Computed values

Calculations on a Cl atom (bonded to Hf, and to Cu of the surface) of intact adsorbed HfCp2Cl2 on clean Cu(111) surface (areal coverage of 1.14 per square nanometer) with r2SCAN+rVV10 yield a bonded Cl–Hf distance of 2.47 Å, an interatomic distance of the Cl-Cu bond (adsorbate to substrate) of 2.49 Å and a Δz above the uppermost heavy atom of the adsorbate-free surface of 2.5 Å.

Calculations on a Cl atom (in Cl3Hf; bonded to Hf; one of 3 alike) of the adsorbed product of the step O-H* + HfCl4 → O-HfCl3* + HCl on hydroxylated bixbyite In2O3(111), with 3.4 bridging OH per nm² (coverage 0.56 per nm²) with r2SCAN+rVV10 (remark: the product may have lower forms) yield a bonded Cl–Hf distance of 2.35 Å and a Δz above the uppermost heavy atom of the adsorbate-free surface of 2.5 Å.

With r2SCAN+rVV10, we obtain for a Cl atom (bonded to Hf, and to 2 Co of the surface; one of 2 alike) of intact adsorbed HfCl4 on clean Co(0001) surface (areal coverage of 1.19 per square nanometer) a bonded Cl–Hf distance of 2.50 Å, a shortest adsorbate–surface Cl–Co distance of 2.57 Å, a d$_{max}$(Cl–Co_surf) of 2.58 Å and a Δz above the uppermost heavy atom of the adsorbate-free surface of 2.3 Å.

Calculations on a Cl atom (bonded to Hf; accepting an H bond from O; one of 4 alike) of intact adsorbed HfCl4 on α-cristobalite SiO2(101) with 2.4 OSiMe3 and 2.4 OH per nm² (coverage 0.61 per nm²) with r2SCAN+rVV10 (remark: one of several forms of this termination) yield a bonded Cl–Hf distance of 2.40 Å, an accepted H-bond length (H···acceptor, O donor) of 2.56 Å and a Δz above the uppermost heavy atom of the adsorbate-free surface of -1.3 Å.

Calculations on a surface Cl atom (bonded to Hf of the adsorbate; 2.4 Å above the adsorbate-free surface's top heavy atom) beside reacted Hf(OMe)4 (turned into C4H12Cl2HfO4 (with Cl2 from the slab, on Si)) on Si(100)-(2×1), with one Cl on each dimer atom (coverage 0.85 per nm²) with r2SCAN+rVV10 (remark: other products may be lower) yield a bond length between surface Cl and adsorbate Hf of 2.38 Å.

Calculations on a Cl atom (in Cl3Hf; bonded to Hf) of the adsorbed product of the step HfCl4 → HfCl3* + Cl* on Ru(0001), with a quarter layer of O in hcp hollows (2×2) (coverage 0.99 per nm²) with r2SCAN+rVV10 (remark: the product may have lower forms) yield a bonded Cl–Hf distance of 2.35 Å and a Δz above the uppermost heavy atom of the adsorbate-free surface of 3.6 Å.

With r2SCAN+rVV10, we obtain for a Cl atom (bonded to Hf) of intact adsorbed HfCl4 on clean Rh(111) surface (areal coverage of 1.01 per square nanometer) a bonded Cl–Hf distance of 2.34 Å and a Δz above the uppermost heavy atom of the adsorbate-free surface of 3.8 Å.